When the gas-phase ion-pair formation e⁻ + CF3C≡CH → CF3⁺ + C2H⁻ + e⁻ (parent molecule: 3,3,3-trifluoropropyne) is calculated with B2GP-PLYP-D3(BJ)//ωB97X-D3(BJ) (remark: not checked against measurements), the thermochemical threshold Eth(0 K) is 11.43 eV.